{"compound": "a-InGaZnO4 model prepared by cooling at 3 K/ps", "system": "O atom (bonded to 1 In and 2 Ga; 3.20 Å from the defect) at an O vacancy (charge 0; the missing O was bonded to 2 Ga and 2 Zn; nearest metals Ga at 1.5 Å, Zn at 1.8 Å, Zn at 1.9 Å, Ga at 2.4 Å and Zn at 3.5 Å)", "method": "r²SCAN", "remark": "such values missed their lab check; a learned potential made the glass", "C_Q (e²qQ/h) of ¹⁷O [MHz]": 4.88, "asymmetry parameter η of the electric field gradient tensor": 0.76}